First-principles data

SnNbPb2O6 (space group No. 123); TASK; calculated VBM–CBM gap 0.00 eV
ScIn3O6 (space group No. 148), lattice fixed to that of Y3ScO6; LAK; calculated E_g^dir 2.144 eV
Mn4W2GeSi (space group No. 123); DFT-PBEsol (remark: without LO-TO splitting); highest phonon wavenumber at q = 0 (without LO–TO splitting) 346 cm⁻¹
HfAg2SeO6 (space group No. 225), lattice fixed to that of Ag2HfTeO6; DFT (r2SCAN); harmonic mean of the directional hole effective masses 2.348 m₀
Mo5W4Nb (space group No. 123), uniaxial strain ε = +1% along [001]; PET-MAD-S 1.6 (machine-learned potential); strain energy per atom 1.234 meV per atom; applied uniaxial stress (σ > 0 for tension) 2.546 GPa
CaLa2TiP4 (space group P2/m); MACE-MPA-0 (machine-learned potential) (remark: without LO-TO splitting); highest phonon wavenumber at q = 0 (without LO–TO splitting) 305 cm⁻¹
MgSb4 (space group No. 14); PET-MAD-S 1.6 (machine-learned potential); lowest zone-center optical phonon frequency (negative if imaginary) 52.03 cm⁻¹
Pb7Bi2 (space group P-31m), -0.8% biaxial strain in the (0001) plane; PET-OMAD-S (machine-learned potential); volume 29.9 A^3/atom